First-principles data

According to transition-state theory on optB88-vdW//r²SCAN+rVV10 (no better than guessing on published processes), the initial uptake of MoO2Br2 with no inhibitor on bare cubic TaN(100), distorted versus amorphous SiO2 with 4.1 OH per nm² (precursor gas at 10 Pa) (remark: r2SCAN+rVV10 missed its lab check on sticking probabilities; first steps on ideal surfaces, not a film's selectivity; one patch of a glass that a learned potential made; the limits are for a further step that takes 1 s or no time; the slab has a lower form; this approach missed its lab check on selectivity; uptake on TaN(100) may be too high) has a lower limit of log10 of the uptake rate on TaN(100) over that on SiO2 (250 °C) of 2.3, a lower limit of log10 of the uptake rate on TaN(100) over that on SiO2 (400 °C) of 2.9, a lower limit of log10 of the uptake rate on TaN(100) over that on SiO2 (550 °C) of 3.2, a upper limit of log10 of the uptake rate on TaN(100) over that on SiO2 (250 °C) of 5.2, a upper limit of log10 of the uptake rate on TaN(100) over that on SiO2 (400 °C) of 5.1 and a upper limit of log10 of the uptake rate on TaN(100) over that on SiO2 (550 °C) of 5.1.